According to MACE-MPA-0 (machine-learned potential), a freestanding sheet of Ta<sub>2</sub>Hf<sub>2</sub>S<sub>4</sub>TeSe<sub>3</sub> has a mixing energy relative to isostructural HfTaS<sub>2</sub>Se<sub>2</sub> and HfTaS<sub>2</sub>Te<sub>2</sub> sheets of -3.822 meV per atom.